Simulation summary

| Formula | Symmetry | Method | D_calc [g/cc] | Energy above the convex hull of competing phases [meV/atom] | Cohesive energy per atom [eV/atom] | N(EF) [per eV per atom] |
|---|---|---|---|---|---|---|
| NbAl4 | Cmcm | r²SCAN | 4.21 | 105 | 4.44 | 0.47 |